{"formula": "W2VGeSi5", "sg": "Cm", "xc": "GGA-PBE", "average V-site bond length (10 nearest neighbors) [Å]": 2.606}
{"formula": "WVGeSi3", "sg": "Cm", "xc": "r²SCAN", "average V-site bond length (10 nearest neighbors) [Å]": 2.604}
{"formula": "VNi3GeSi3", "sg": "Pm", "xc": "GGA-PBE", "average V-site bond length (10 nearest neighbors) [Å]": 2.616}
{"formula": "W2VSi6", "sg": "C2/m", "xc": "GGA-PBE", "average V-site bond length (10 nearest neighbors) [Å]": 2.582}